Calculated properties

MS2 gives Hf₃N₅Zr₂ (R3̄m) (at p = 4 GPa) a density of states within about 0.2 eV of the Fermi energy of 0.318 states/eV per atom. DFT (PBE) predicts that CoPdPt₂Si₄ (Pm) ((100) plane strained biaxially by -1%) has a density of states within about 0.2 eV of the Fermi energy of 0.289 states/eV per atom, an elastic strain energy of 2.604 meV atom⁻¹ and a mean in-plane stress σ_∥ (positive = tensile) of -2.898 GPa. DFT (PBE) gives CoGePt₃Si₃ (Pm) ((010) plane strained biaxially by +1%) a density of states within about 0.2 eV of the Fermi energy of 0.301 states/eV per atom, an elastic strain energy of 1.983 meV atom⁻¹ and a mean in-plane stress σ_∥ (positive = tensile) of 2.209 GPa. LAK predicts that rock-salt CGe ((001) plane strained biaxially by +1.5%) has a density of states within about 0.2 eV of the Fermi energy of 0.392 states/eV per atom, a Fermi-surface average of v_F of 6.842 10⁵ m/s, an elastic strain energy of 3.591 meV atom⁻¹ and a mean in-plane stress σ_∥ (positive = tensile) of 3.945 GPa. WC predicts that MoW₂ (P3̄m1) has a density of states within about 0.2 eV of the Fermi energy of 0.501 states/eV per atom and a Fermi-surface average of v_F of 7.920 10⁵ m/s. DFT-LDA gives GaHPbSn (P3m1) (remark: doubtful) a density of states within about 0.2 eV of the Fermi energy of 0.167 states/eV per atom. r2SCAN+D3(BJ) predicts that PbZnSSe (P4/mmm) (at 6 GPa) has a density of states within about 0.2 eV of the Fermi energy of 0.182 states/eV per atom and a Fermi-surface average of v_F of 8.026 10⁵ m/s. r2SCAN meta-GGA gives V3Mo (Fm-3m) a density of states within about 0.2 eV of the Fermi energy of 1.405 states/eV per atom and a Fermi-surface average of v_F of 4.259 10⁵ m/s. DFT (PBEsol) gives MgCdTe2 (P4/mmm) (-1.5% uniaxial strain along [001]) a density of states within about 0.2 eV of the Fermi energy of 0.241 states/eV per atom, a Fermi-surface average of v_F of 4.303 10⁵ m/s, an elastic strain energy of 1.557 meV atom⁻¹ and a uniaxial stress σ (positive in tension) of -1.419 GPa. DFT-LDA gives ReTe₂ (R3m) a density of states within about 0.2 eV of the Fermi energy of 0.835 states/eV per atom and a Fermi-surface average of v_F of 2.457 10⁵ m/s. DFT (PBE) predicts that ScY (P6̄m2) ((0001) plane strained biaxially by -1.2%) has a density of states within about 0.2 eV of the Fermi energy of 1.990 states/eV per atom, a Fermi-surface average of v_F of 2.268 10⁵ m/s, an elastic strain energy of 2.596 meV atom⁻¹ and a mean in-plane stress σ_∥ (positive = tensile) of -1.217 GPa. DFT (PBEsol) gives B2 RhY (Pm3̄m) (ε_[001] = -2.25%, uniaxial) a density of states within about 0.2 eV of the Fermi energy of 0.491 states/eV per atom, an elastic strain energy of 1.293 meV atom⁻¹ and a uniaxial stress σ (positive in tension) of -1.772 GPa. LAK predicts that FeNi₃ (R3̄m) has a density of states within about 0.2 eV of the Fermi energy of 0.786 states/eV per atom, a Fermi-surface average of v_F of 3.993 10⁵ m/s, a spin polarization near the Fermi level of -68.94 % and a largest on-site spin moment of 2.865 μ_B. As measured, FeNi3 (Cu3Au type, Pm-3m) has an ordered moment of 2.99 μB (for Fe, ordered state). DFT (PBEsol) gives Ga₂PSb (R3m) (using the In₂PSb cell parameters) a density of states within about 0.2 eV of the Fermi energy of 0.097 states/eV per atom. AM05 predicts that NaCrN2 (I-42d) has a density of states within about 0.2 eV of the Fermi energy of 0.492 states/eV per atom, a spin polarization near the Fermi level of 16.77 % and a largest on-site spin moment of 0.829 μ_B. DFT-LDA gives Ge₃Ni₂Pd₂Si (Pm) ((001) plane strained biaxially by -3%) a density of states within about 0.2 eV of the Fermi energy of 0.328 states/eV per atom.